DFT results

Within r²SCAN, tetragonal magnesium cadmium selenide (MgCdSe₂) (P4̄m2, #115) is found to have a density of 4.46 g/cm³, an energy above competing phases of 4 meV/atom and a cohesive energy of 3.08 eV/atom.
Within r2SCAN+rVV10, orthorhombic yttrium gallium sulfide (Y₃GaS₆) (Cmc2₁, #36) is found to have a density of 3.88 g/cm³, an energy above competing phases of -10 meV/atom and a cohesive energy of 5.49 eV/atom.
Within r²SCAN, trigonal Ti₆OF (P3̄1c, #163) is found to have a density of 4.82 g/cm³, an energy above competing phases of 130 meV/atom, a cohesive energy of 5.24 eV/atom and a states at Fermi level of 0.52 per eV per atom.
triclinic Cu₂Te₂Se (P1̄, #2) was studied in r²SCAN, where its density equals 6.28 g/cm³, its energy above competing phases equals 105 meV/atom, its cohesive energy equals 2.98 eV/atom and its states at Fermi level equals 0.22 per eV per atom.
tetragonal Li₂CdGeTe₄ (I4̄2m, #121) was studied in r²SCAN, where its density equals 4.72 g/cm³, its energy above competing phases equals 6 meV/atom and its cohesive energy equals 2.76 eV/atom.
BaInGeF (P4/nmm) was studied in HSE, where its density equals 5.85 g/cm³ and its energy above competing phases equals 28 meV/atom.
monoclinic Cd₃Ni₃Sb₄O₁₆ (P2₁/c, #14) was studied in r2SCAN+U, where its density equals 6.65 g/cm³ and its energy above competing phases equals 175 meV/atom.
Within r²SCAN, rhombohedral rubidium scandium oxide (RbScO₂) (R3̄m, #166) is found to have a density of 4.60 g/cm³, an energy above competing phases of -24 meV/atom and a cohesive energy of 5.55 eV/atom.
tetragonal vanadium boride (V₂B) (I4/mcm, #140) was studied in r²SCAN, where its density equals 5.99 g/cm³, its energy above competing phases equals 54 meV/atom, its cohesive energy equals 5.76 eV/atom and its states at Fermi level equals 0.58 per eV per atom.
tetragonal Ni-Al compound Ni₇Al (I4/mmm, #139) was studied in GGA-PBEsol, where its density equals 8.56 g/cm³, its energy above competing phases equals 8 meV/atom and its states at Fermi level equals 1.36 per eV per atom.
Within r²SCAN, Er3Rh3Ga8 (Immm) is found to have a density of 9.26 g/cm³, an energy above competing phases of 39 meV/atom and a states at Fermi level of 0.51 per eV per atom.
Within r2SCAN+U, tetragonal copper nickel manganese oxide (CuNiMnO₄) (P4₃22, #95) is found to have a density of 5.67 g/cm³ and an energy above competing phases of 42 meV/atom.
Within r²SCAN, zinc silicate-I is found to have a density of 4.26 g/cm³, an energy above competing phases of -33 meV/atom and a cohesive energy of 4.97 eV/atom. As measured, it has a density of 4 g/cm³ (willemite, specific gravity of mineral).
orthorhombic potassium copper zirconium sulfide (KCuZrS₃) (Cmcm, #63) was studied in r²SCAN, where its density equals 3.71 g/cm³, its energy above competing phases equals -73 meV/atom and its cohesive energy equals 4.71 eV/atom.
Within r²SCAN, tetragonal Lu-Cu-In compound Lu₂Cu₂In (P4/mbm, #127) is found to have a density of 9.99 g/cm³, an energy above competing phases of -40 meV/atom, a cohesive energy of 4.20 eV/atom and a states at Fermi level of 0.67 per eV per atom.
Within r2SCAN+rVV10, warwickite MgGaO(BO₃) is found to have a density of 4.30 g/cm³, an energy above competing phases of -4 meV/atom and a cohesive energy of 5.85 eV/atom.
Within r²SCAN, Cr5S8 (C2/m) is found to have a density of 3.80 g/cm³, an energy above competing phases of 29 meV/atom, a cohesive energy of 4.13 eV/atom and a states at Fermi level of 0.20 per eV per atom.
Within r2SCAN+rVV10, orthorhombic Mg₄TeSe₃ (Pmn2₁, #31) is found to have a density of 3.46 g/cm³, an energy above competing phases of 22 meV/atom and a cohesive energy of 3.57 eV/atom.
Within r²SCAN, monoclinic Fe-Co compound Fe₁₃Co₂ (C2/m, #12) is found to have a density of 8.10 g/cm³, an energy above competing phases of 7 meV/atom, a cohesive energy of 4.73 eV/atom and a states at Fermi level of 0.67 per eV per atom.
Within r²SCAN, AlB2-type manganese diboride is found to have a density of 5.38 g/cm³, an energy above competing phases of 3 meV/atom, a cohesive energy of 5.54 eV/atom and a states at Fermi level of 0.08 per eV per atom. When it is measured, the density is 5.3 g/cm³.
tetragonal gallium molybdenum oxide (Ga₂MoO₆) (P4₂/mnm, #136) was studied in r²SCAN, where its density equals 5.93 g/cm³, its energy above competing phases equals 72 meV/atom and its cohesive energy equals 5.16 eV/atom.
Ge2TeS (P21/m) was studied in r2SCAN+rVV10, where its density equals 5.10 g/cm³, its energy above competing phases equals 75 meV/atom and its cohesive energy equals 3.53 eV/atom.
Within r²SCAN, Ca3RhGa3 (C2/m) is found to have a density of 4.39 g/cm³, an energy above competing phases of 24 meV/atom, a cohesive energy of 3.50 eV/atom and a states at Fermi level of 0.60 per eV per atom.
Within r²SCAN, tetragonal manganese palladium germanide (MnPd₇Ge₂) (I4/mmm, #139) is found to have a density of 9.94 g/cm³, an energy above competing phases of 15 meV/atom, a cohesive energy of 4.43 eV/atom and a states at Fermi level of 0.33 per eV per atom.
NaCl-type yttrium monotelluride was studied in r²SCAN, where its density equals 6.14 g/cm³, its energy above competing phases equals 36 meV/atom, its cohesive energy equals 4.71 eV/atom and its states at Fermi level equals 0.57 per eV per atom.
monoclinic beryllium diphosphide (C2/c, #15) was studied in r2SCAN+rVV10, where its density equals 2.50 g/cm³, its energy above competing phases equals -214 meV/atom and its cohesive energy equals 4.07 eV/atom. In the lab, BeP2 (phase not stated) shows a density of 2.49 g/cm³.
Ga4GeSb2Se (I-42m) was studied in r²SCAN, where its density equals 5.31 g/cm³, its energy above competing phases equals 27 meV/atom and its cohesive energy equals 3.12 eV/atom.
Within r²SCAN, orthorhombic Sc-Zn-Al compound ScZnAl (Immm, #71) is found to have a density of 4.29 g/cm³, an energy above competing phases of 22 meV/atom, a cohesive energy of 3.50 eV/atom and a states at Fermi level of 0.57 per eV per atom.
Within r²SCAN, orthorhombic strontium magnesium oxide (SrMg₂O₃) (Immm, #71) (spin polarization neglected) is found to have a density of 4.19 g/cm³ and a cohesive energy of 5.20 eV/atom.
rhombohedral In₂KrSe₂ (R3̄m, #166) (spin polarization neglected) was studied in r2SCAN+rVV10, where its density equals 4.77 g/cm³ and its cohesive energy equals 2.68 eV/atom.
orthorhombic Sc-Ga compound ScGa₂ (Cmmm, #65) was studied in r²SCAN, where its density equals 5.78 g/cm³, its energy above competing phases equals 50 meV/atom, its cohesive energy equals 3.81 eV/atom and its states at Fermi level equals 0.40 per eV per atom.
Cu2SiSe3 (Cc) was studied in r2SCAN+rVV10, where its density equals 5.32 g/cm³, its energy above competing phases equals 17 meV/atom and its cohesive energy equals 3.88 eV/atom. In the lab, it shows a density of 5.15 g/cm³ (β, monoclinic).